crystal & system & theory & remark & single-point removal energy of neutral SiI with no geometry optimization [eV] \\
\hline
Si(100)(2×1) with H–Si–Si–H dimers after replacement of H by I to a coverage of 3.4 × 10¹⁴ atoms/cm² & recoil ejection of SiI from the surface, center-of-mass impulse on SiI along the outward normal, with its Si atom 2.27 Å below the highest atom and 3 Si-Si bonds to the substrate, cell area 1.18 nm², T = 0 K & RPBE on r2SCAN geometries & the same calculation in r2SCAN missed its lab check on differences between elements' cohesive energies & 5.61 \\